GaMn (No. 63), +2.4% shear strain between [100] and [010] | r²SCAN | lowest optical phonon frequency at Γ (imaginary shown as negative): 78.53 1/cm
Ga2B4N3P3 (C222) | CAM-B3LYP | computed direct gap Eg,dir: 4.066 eV